Computed values

[transition-state theory on rev-vdW-DF2//r2SCAN+rVV10 (no better than guessing on published processes)] bare Ru(0001) versus amorphous SiO2 with 4.1 OH per nm², initial uptake of RuO4 after the inhibitor C6H6 (100 Pa; a full layer wherever it stays), precursor at 10 Pa (remark: this method missed its lab check on sticking probabilities; first steps on ideal surfaces, not a film's selectivity; one patch of a glass that a learned potential made; the limits are for a further step that takes 1 s or no time; the slab has a lower form; this approach missed its lab check on selectivity; uptake on Ru(0001) may be too high): lower bound on the orders of magnitude by which uptake is faster on Ru(0001) than on SiO₂ at 150 °C = 12.2, upper estimate of log10 of the uptake rate on Ru(0001) relative to SiO₂ at 150 °C = 24.7